* zinc-blende ZnSe (F-43m), vacancy of Se next to interstitial H, charge +1, atom: Se with 4 Zn at 2.37 to 2.49 Å, 4.0 Å from the defect: HSE06 ΔSCF on r2SCAN geometries (remark: such values missed their lab check, which had only other elements) Se 3d BE shift vs. pristine crystal 0.50 eV